With r2SCAN+rVV10, we obtain for SiMe3(OMe) adsorbed on α-quartz SiO2(0001) with 9.7 geminal silanols per nm² (0.70 intact molecules per nm²) a closest H···O hydrogen-bonding contact, surface O-H as donor of 1.60 angstrom, a maximum adsorption-induced Si–O bond length change of 0.024 angstrom, a maximum adsorption-induced C–O bond length change of 0.012 angstrom and a maximum adsorption-induced Si–C bond length change of -0.011 angstrom.